DFT results

At the r2SCAN level, a Si dangling bond (backed by two Si and one O) near the interface of HfO2/SiO2 on Si(001) (0.6 Å into the Si from interface 1, the upper (001) face of Si against SiO2, total charge 0, reaction: Si-H + HCl → Si-Cl + H2) (remark: one path at one site in one model; the products have a lower arrangement; not checked against measurements) shows an energy of the final configuration relative to an isolated uncharged passivated centre and one HCl molecule in vacuum of -0.04 eV.